Simulation summary

When a nanosheet of Bi₄SSeTe₄ [C2/m] (layer number N = 1) is calculated with r²SCAN+rVV10, the ionization energy is 5.63 eV.

As measured, Mo0.5Ru0.5 (alloy) has a band gap of 0 eV (a metal, no gap). When MoRu [Pm3̄m] is calculated with RPBE, the computed band gap is 0.00 eV.

When FeCo₂Pd₅ [Pm] is calculated with MACE-MPA-0 (machine-learned potential), the volume is 14.1 Å³/atom.

We ran DFT (PBE) on a (10-10) film of PdCrSb2 (about 7 Å thick) and found that its computed band gap is 0.00 eV.

When LiCrS₂ [C2/m] is calculated with DFT (PBEsol), the lattice constant a is 5.819 Å, the lattice constant b is 3.444 Å and the lattice constant c is 5.954 Å.

We ran DFT (PBEsol) on substitutional Bi in simple cubic Ge (site fraction 1/32) and found that its density of states within about 0.4 eV of the Fermi level is 0.472 states/eV per atom.

When the (110) surface of rock-salt NaH (10.2 Å slab) is calculated with r2SCAN meta-GGA, the electron affinity is 0.88 eV.

We ran DFT-LDA on a sheet of HfSnS2Se2 [Cm] (1 layer) and found that its cleavage energy is 0.26 J/m2.

We ran PBE+D3(BJ) on a neutral Pt vacancy defect (site 2 of 3) in Pt₃TeSe₅ [P3m1] (36-atom supercell, elemental reference states) and found that its defect formation energy is 2.15 eV.

When NaLaHfZrO₆ [Cm] is calculated with r2SCAN meta-GGA, the highest zone-centre vibration of the computed cell is 801.6 cm⁻¹.

We ran RPBE on KNaLa₂Ti₄O₁₂ [Imm2] (remark: doubtful: it includes the strain energy of another functional's geometry) and found that its energy of mixing from KLaTi2O6 and NaLaTi2O6 in the Amm2 structure is 1.276 meV/atom.

We ran DFT-LDA on the (112̄0) surface of CdHgSeTe [P3m1] (4.5 Å slab) and found that its computed band gap is 1.69 eV.

We ran r2SCAN meta-GGA on LaRhGe₃ [I4mm] and found that its density of states within about 0.4 eV of the Fermi level is 0.317 states/eV per atom.

When a neutral Sb vacancy defect (site 2 of 3) in BaSrPt₂Sb₆ [C2] (30-atom supercell) is calculated with DFT (PBE), the mean outward shift of the defect site's first shell of neighbours is -0.021 Å and the largest shift of a host atom is 0.328 Å.

When a neutral Nb antisite on the Mo site in NbW₂Mo [C2/m] (32-atom supercell) is calculated with DFT (PBE), the mean outward shift of the defect site's first shell of neighbours is 0.019 Å and the largest shift of a host atom is 0.022 Å.

When a thin film exposing the (0001) face of Al₃Ni₂ (around 10 Å in thickness) is calculated with PW91, the work function is 3.87 eV.